Task: estimate the r2SCAN+rVV10 result for an adatom of Ti on free-standing monolayer WSe2 (2H) under 4% biaxial tension (remark: depends on the cell's size; the same atoms are lower as another defect; not checked against measurements).
Answer: binding energy of the free neutral atom to the sheet (positive if bound) 2.04 eV